DFT results

Task: estimate the r2SCAN+rVV10 on r2SCAN geometries result for (100) cleavage through a layer of interstitial H in copper (Cu) in No. 225 (H areal density 3.92 nm⁻², i.e. 1 per 4 in-plane primitive cells, uncharged cell, interlayer spacing 1.79 Å at the cut).
Answer: change in the relaxed work of separation per H atom (its segregation energy from the crystal to the new surface, negative if it embrittles) -0.70 eV and relative change in the relaxed work of separation (from the pure crystal's) -10.7 %